transition-state theory on rev-vdW-DF2//r2SCAN+rVV10 (no better than guessing on published processes) run on wurtzite CoO(0001) with 5.7 bridging OH per nm² (a model of cobalt's native oxide) versus methylated amorphous SiO2 (a model of SiOCH), with 2.8 Si-CH3 and 1.4 OH per nm², initial uptake of bis(ethylcyclopentadienyl)ruthenium after the inhibitor acetylacetone (enol) (100 Pa; a full layer wherever it stays), p_precursor = 10 Pa (remark: this method missed its lab check on sticking probabilities; first steps on ideal surfaces, not a film's selectivity; one patch of a glass that a learned potential made; the slab may have a lower form; this approach missed its lab check on selectivity; this method nearly closes the oxide's gap; uptake on SiOCH may be too high; uptake on oxidised Co is rough) finished: log10(rate on oxidised Co / rate on SiOCH) at 250 °C = -9.8